DFT results

DFT (LDA) run on Y4SnSbS2 (P2/m, #10) finished: calculated energy band gap = 0.0 eV